{"compound": "H solute atom at the [1-10]-axis Σ11 symmetric tilt CSL boundary on the (332) plane of fcc Cu", "system": "solute concentration at the boundary of 1 atom/1.20 nm²", "method": "r²SCAN", "remark": "this method missed its lab check", "segregation energy from an interstitial site in bulk Cu (negative if bound) (most stable site) [eV]": -0.18}